Within GGA-PBEsol, Ti<sub>6</sub>Ir<sub>7</sub>Al<sub>16</sub> [Fm-3m] is found to have a formation energy of -0.8 eV/atom. The (100) facet of Li<sub>2</sub>BaGeO<sub>4</sub> [I-42m] (10.8 Å thick) was studied in BEEF-vdW (remark: doubtful: it includes the strain energy of another functional's geometry), where its surface energy equals 0.8 J/m2. Within rVV10, a freestanding sheet of NbWSSe<sub>3</sub> [Pmn2<sub>1</sub>] (1L) is found to have a formation energy of -0.6 eV/atom. A neutral As interstitial in Na2AgAsS4 [I-4] (32-atom cell) was studied in r²SCAN, where its largest shift of a host atom equals 1.294 Å. Within GGA-PBEsol, MnSn<sub>4</sub>Te<sub>5</sub> [I4] (remark: not the ground state) is found to have an elastic constant C44 of 13.75 GPa, a largest spin moment on one atom of 4.317 μB, a Poisson's ratio (Hill average) of 0.262, a longitudinal speed of sound in a polycrystal of 3.453 km/s, a transverse speed of sound in a polycrystal of 1.962 km/s and an elastic Debye temperature of 210.1 K. The (110) facet of Mg<sub>2</sub>ZrTi [P4mm] (6.3 Å thick) was studied in GGA-PBEsol, where its surface energy equals 1.4 J/m2. Ba4LiAg3Cu4As8 [I-42m] was studied in r²SCAN, where its volume equals 21 Å³/atom. The (010) surface of Ti6MoCo5 [Cmmm] (12.5 Å film) was studied in SG4, where its work function equals 4.2 eV. Within GGA-PBEsol, KAlS2 [C2/c] is found to have a volume of 26 Å³/atom. Within r²SCAN, the (001) facet of Sc<sub>4</sub>FeTe [C2/c] (10.1 Å thick) is found to have a density of states within about 0.2 eV of the Fermi level of 0.928 states/eV per atom. Tin on the gallium site (site 1 of 2) in In<sub>2</sub>Ga<sub>2</sub>Al<sub>3</sub>N<sub>7</sub> [R3m] (1 out of 6) was studied in HSE (remark: doubtful: the run may have ended in a false, metastable or unconverged electronic or spin state), where its theoretical widest gap near the Fermi level equals 1.244 eV. Within HSE, lead on the indium site in ScNi<sub>9</sub>In<sub>2</sub> [C2/m] (1 out of 6) (remark: doubtful: the cell isn't fully relaxed) is found to have a density of states within about 0.4 eV of the Fermi level of 0.327 states/eV per atom, a spin polarisation near the Fermi level of -11.00 %, a net spin moment of the cell of 18.69 μB and a largest spin moment on one atom of 0.883 μB.